First-principles data

| Formula | Space group | Case | Method | Remark | Result |
|---|---|---|---|---|---|
| gas-phase electron–MoH₂Cl₂ collision process yielding the MoHCl₂⁺ fragment ion, a neutral H atom and 2 free electrons | - | - | r2SCAN-D4//ωB97X-D3(BJ) | not checked against measurements | thermochemical threshold energy at 0 K 11.21 eV |
| W | Im-3m | in tension along [221], other stresses relaxed | r²SCAN | - | true tensile stress (at 15% tensile strain) 35.0 GPa; true tensile stress (at 17.5% tensile strain) 38.0 GPa; true tensile stress (at 20% tensile strain) 40.7 GPa; true tensile stress (at 22.5% tensile strain) 42.5 GPa; true tensile stress (at 25% tensile strain) 43.9 GPa; true tensile stress (at 27.5% tensile strain) 44.2 GPa |